GGA-PBE gives Al substituting for Si in orthorhombic ZnSiN2 (Pna21) (1 in 8) an a of 5.324 Å, a cell parameter along the b axis of 6.330 Å, a length of lattice vector c of 5.080 Å, an average distance from the impurity site to the 4 nearest atoms of 1.870 Å and a lattice volume change on a per-atom basis of 1.261 %.
GGA-PBE predicts that Hg substituting for Li (site 2 of 2) in Li2TaNbO6 (R3) (1 out of 8) (remark: doubtful: it includes the strain energy of another functional's geometry) has a substitution energy of 5.9 eV.
DFT-LDA gives an isolated sheet of 1T-titanium diselenide (2-layer) a cleavage energy of 0.3 J/m^2.
r²SCAN gives CdHgSeTe (P3m1) an a of 4.504 Å and a length of lattice vector c of 7.367 Å.